First-principles data

Task: estimate the hybrid DFT (HSE06) result for Ca4Bi2O (I4/mmm) (+6.75% shear strain between [001] and [110]).
Answer: mean distance to the nearest neighbour 2.719 Å, shortest distance from Ca to its first shell of neighbours 2.370 Å and longest distance from Ca to its first shell of neighbours 2.698 Å

Q: What does DFT (r2SCAN) give for Cs2GaCl5 (I4mm) (in the Cs2InCl5 lattice)?
A: The mean distance to the nearest neighbour is 2.636 Å and the mean distance from the Ga site to its 5 nearest neighbours is 2.313 Å.

Q: What does DFT (r2SCAN) give for barium peroxide (BaO2) (C2/m) (in the SrO2 lattice)?
A: The mean distance to the nearest neighbour is 1.784 Å and the mean distance from the Ba site to its 8 nearest neighbours is 2.688 Å.

Task: estimate the DFT (r2SCAN) result for Sn3HfO8 (Immm) (on the lattice of Sn3GeO8).
Answer: mean distance to the nearest neighbour 2.010 Å and mean distance from the Hf site to its 6 nearest neighbours 2.036 Å